Computed values

| crystal | space group | case | functional | remark | result | lab value |
|---|---|---|---|---|---|---|
| monoclinic Ga2S3 | Cc | (010) surface, 9.8 Å film | PET-OMat-S (machine-learned potential) | - | γ_surf 0.41 J m-2 | - |
| InGaP₂ (11-20) | P3m1 | 8.0-Å-thick slab | PBE+D3(BJ) | - | electron affinity 3.73 eV | - |
| MgTe3 | P-421m | (100) surface, 11.7 Å film | GGA-PBEsol | doubtful: the cells may differ in a second way, such as a distortion that only some of them made, so their differences needn't come from the stated change | γ_surf -0.01 J m-2 | - |
| Al | Fm-3m | (001) surface, 12.1 Å film | GGA-PBE | - | WF 4.21 eV | work function = 4.41 eV (fcc, (001) face) |
| SnGeO4 | Immm | - | r2SCAN+rVV10 | - | average volume per atom 10.6 Å3/atom | - |
| GeSi₃ | P3m1 | - | r²SCAN | - | average volume per atom 20.7 Å3/atom | - |
| CdSiN2 | R3m | (11-20) surface, 7.9 Å film | GGA-PBE | - | valence band maximum below the vacuum level 5.12 eV | - |
| InN | F-43m | (110) surface, 10.7 Å film | GGA-PBE | - | γ_surf 1.27 J m-2 | - |
| ZrVC₂ (10-10) | R-3m | 5.4-Å-thick slab | GGA-PBE | - | WF 3.52 eV | - |
| GaAlNP | R3m | - | GGA-PBE | - | ΔH_f -0.38 eV/atom | - |
| KHgSb | P63/mmc | neutral Hg vacancy, 24-atom cell, from the pure elements | LAK | doubtful: it includes the strain energy of another functional's geometry | E_form 0.64 eV | - |
| ZrTi₂ | P6/mmm | substitutional Y impurity at the Zr site, dopant: Y, 16.7% | GGA-PBE | - | density of electronic states g(E) within roughly 0.4 eV on either side of the Fermi level 1.101 states/eV per atom | - |
| wurtzite ZnS | - | neutral H interstitial, (0001) biaxial strain ε = -0.5%, 36-atom cell, Zn-rich limit | GGA-PBE | - | E_form 2.35 eV | - |
| In₂Ga₄P₂Sb₃As | P1 | - | GGA-PBEsol | - | mixing enthalpy with respect to Imm2 InGa₂PAs₂ and Imm2 InGa₂PSb₂ 7.822 meV atom⁻¹ | - |
| Mg₂HgSeTe₂ | I-4m2 | biaxially strained by +2.4% in the ordered crystal's own (001) plane | GGA-PBE | - | calculated largest gap near E_F 0.888 eV; calculated energy of the lowest unoccupied state relative to the highest occupied state 0.888 eV | - |
| CdZn4STe4 | Imm2 | (100) surface, 8.7 Å film | GGA-PBE | - | valence band maximum below the vacuum level 5.42 eV | - |